Simulation summary

Sr₈AuN₄ in R3̄m, #166, +2.4% shear deformation between [112̄0] and [0001] / r²SCAN / mean distance to the nearest neighbour: 2.645 Å / shortest distance from Sr to its first shell of neighbours: 2.597 Å / longest distance from Sr to its first shell of neighbours: 2.628 Å
ordered W₀.₅Mo₀.₅O₃, ultrathin sheet, in-plane ε_xx = ε_yy = +1% / r²SCAN / mean distance to the nearest neighbour: 1.777 Å / height between the outermost atoms: 6.281 Å / shortest distance from O to its first shell of neighbours: 1.669 Å / longest distance from O to its first shell of neighbours: 2.069 Å
In4AlP2Sb3 in C2, +5.4% shear strain between [001] and [010] / r²SCAN / mean distance to the nearest neighbour: 2.564 Å / shortest distance from In to its first shell of neighbours: 2.566 Å / longest distance from In to its first shell of neighbours: 2.840 Å
VW₂S₆ in Cm, #8, at the lattice parameters of TaW₂S₆ / r²SCAN+D3(BJ) / mean distance to the nearest neighbour: 2.386 Å / mean distance from the V site to its 6 nearest neighbours: 2.367 Å